Calculated properties

NaAlSi (P4/nmm, #129), substitutional zinc on the silicon site, 1 in 8 by DFT (LDA) -> DOS within ~0.4 eV of E$_F$ 0.233 states/eV per atom